MACE-MPA-0 (machine-learned potential) run on Ba3HfTi2O9 in Cm, -2.25% (001) biaxial strain, out-of-plane dimension fixed finished: total energy per atom referenced to zero strain = 13.77 meV per atom, average in-plane stress (tensile positive) = -7.509 GPa
GGA-PBEsol run on HfWTi2O8 in Pm, +0.5% biaxial strain in the (001) plane finished: lattice parameter a = 4.744 Å, b-axis length = 3.008 Å, cell length c = 9.372 Å, volumetric mass density = 7.277 g cm⁻³, mean distance to the closest neighbouring atom = 1.967 Å, shortest center-to-vertex distance in the Ti coordination polyhedron = 1.922 Å
PBE+D3(BJ) run on NbSSe in R3m, using the MoSSe cell parameters finished: D(E) averaged from about 0.2 eV below to about 0.2 eV above EF = 0.818 states/eV per atom, ⟨vF⟩ = 2.588 10⁵ m/s
GGA-PBE run on bismuth antimonate in Cmmm, +1.6% [010] uniaxial strain finished: min. optical phonon freq. at Γ (imag. as negative) = 79.66 cm⁻¹, ε∞ (isotropic average) = 6.382
r²SCAN run on SnTe in P63/mmc finished: computed lowest direct bandgap = 0.500 eV; vs observed: SnTe (NaCl type, Fm-3m): band gap = 0.18 eV (300 K)
GGA-PBEsol run on In2Al5As7 in I-4m2, +1.5% (110) biaxial strain finished: computed band gap = 0.87 eV
r²SCAN run on Ga5AlN6 in R3 finished: harmonic average of the effective mass of holes over crystal directions = 0.498 m0
r²SCAN+rVV10 run on Ni5Au7AgSb3 in Amm2 (remark: doubtful: it includes the strain energy of another functional's geometry) finished: ΔEf = 0.15 eV atom⁻¹